With DFT-HSE06, we obtain for LuFeSi [Pnma] (on the lattice of ScFeSi) a calculated band-gap energy of 0.00 eV.
Calculations on Sn4P5N3 [R3, #146] with DFT-PBEsol yield an average volume per atom of 16.8 Å³/atom.